Task: estimate the r2SCAN+rVV10 result for Cs2NaCuCl6 (Fm-3m).
Answer: ΔHf -1.66 eV atom⁻¹

Q: What does r2SCAN meta-GGA give for Nb6W2Mo (C2/m)?
A: The ΔHf is -0.03 eV atom⁻¹.

Task: estimate the r2SCAN meta-GGA result for PrPm3Sm2N6 (C2/m).
Answer: ΔHf -1.66 eV atom⁻¹

Task: estimate the r2SCAN meta-GGA result for VFeNi2 (P4/mmm).
Answer: ΔHf -0.15 eV atom⁻¹

Q: What does r2SCAN+rVV10 give for KFeSeS (C2)?
A: The ΔHf is -0.97 eV atom⁻¹.

Q: What does r2SCAN meta-GGA give for La3ZnSn (C2/m)?
A: The ΔHf is -0.49 eV atom⁻¹.

Q: What does r2SCAN+U give for MgMn2O4 (P1)?
A: The ΔHf is -2.31 eV atom⁻¹.

Q: What does r2SCAN meta-GGA give for ordered Hf0.5Zr0.375Ti0.125 (Pmm2)?
A: The ΔHf is 0.03 eV atom⁻¹.